## InCu2LaGe (No. 129)
PET-OMAD-S (machine-learned potential) results
remark: without LO-TO splitting
highest Γ-point phonon frequency: 231 cm⁻¹

## InMgCa (No. 62)
MACE-MPA-0 (machine-learned potential) results
remark: without LO-TO splitting
highest Γ-point phonon frequency: 193 cm⁻¹

## Al6Cu2AgNi (No. 8)
DFT (PBEsol) results
remark: without LO-TO splitting
highest Γ-point phonon frequency: 381 cm⁻¹

## Zn3Ni2Rh (No. 123)
MACE-MPA-0 (machine-learned potential) results
remark: without LO-TO splitting
highest Γ-point phonon frequency: 206 cm⁻¹

## AgAuPt2Sc4 (No. 166)
MACE-MPA-0 (machine-learned potential) results
remark: without LO-TO splitting
highest Γ-point phonon frequency: 191 cm⁻¹

## Al2ZnY3 (No. 164)
MACE-MPA-0 (machine-learned potential) results
remark: without LO-TO splitting
highest Γ-point phonon frequency: 237 cm⁻¹

## AuIn3 (Pmmn)
DFT (PBEsol) results
remark: without LO-TO splitting
highest Γ-point phonon frequency: 179 cm⁻¹

## PbVAsO6 (P312)
DFT (PBEsol) results
remark: without LO-TO splitting
highest Γ-point phonon frequency: 703 cm⁻¹

## InAlPSb (P3m1)
DFT (PBEsol) results
remark: without LO-TO splitting
highest Γ-point phonon frequency: 403 cm⁻¹

## Hg3MgSeTe3 (No. 160)
DFT (PBEsol) results
remark: without LO-TO splitting
highest Γ-point phonon frequency: 254 cm⁻¹

## W3MoN4 (Pmn21)
DFT (PBEsol) results
remark: without LO-TO splitting
highest Γ-point phonon frequency: 586 cm⁻¹

## Rh5Ti (No. 65)
PET-OMAD-S (machine-learned potential) results
remark: without LO-TO splitting
highest Γ-point phonon frequency: 255 cm⁻¹

## BaFe2H6 (P6/mmm)
DFT (PBEsol) results
remark: without LO-TO splitting
highest Γ-point phonon frequency: 1354 cm⁻¹

## HgCd4S4Se (No. 160)
DFT (PBEsol) results
remark: without LO-TO splitting
highest Γ-point phonon frequency: 291 cm⁻¹

## ZnLaAsN (No. 186)
DFT (PBEsol) results
remark: without LO-TO splitting
highest Γ-point phonon frequency: 501 cm⁻¹

## Al3B2As5 (No. 44)
PET-OMat-S+D3(BJ) (machine-learned potential) results
remark: without LO-TO splitting
highest Γ-point phonon frequency: 609 cm⁻¹